Task: estimate the rev-vdW-DF2 result for adsorption of O2 on Ta-terminated θ-TaN(0001) (bare) (coverage 1.12 per nm², reacted: split into 2 × O (on Ta), 1 O-O bond opened) (remark: the surface is metastable, as it has a lower form).
Answer: shortest bond from adsorbate O to surface Ta 2.03 Å